DFT results

harmonic transition-state theory on RPBE//rev-vdW-DF2 run on reaction Sc(CH3CH(CH2)CH3)Br2* → Sc(CH3C(CH2)CH3)Br2* + H* on Al/Sc-terminated Al3Sc(111) (remark: the barrier may be too low, as DFT didn't follow the whole path) finished: log₁₀ of the forward rate constant kf (s⁻¹) at 200 °C = 6.8, log₁₀ of the forward rate constant kf (s⁻¹) at 300 °C = 7.9, log₁₀ of the forward rate constant kf (s⁻¹) at 400 °C = 8.7, common logarithm of the rate constant of the back reaction in s⁻¹ per site, at 300 °C and unit coverages = 5.9